DFT results

Formula	Space group	Theory	Remark	Heat of formation [eV per atom]
ScBi2GaO6	#146	PBEsol	-	-2.04
La2Mg17	R-3m	rev-vdW-DF2	doubtful: it includes the strain energy of another functional's geometry	-0.08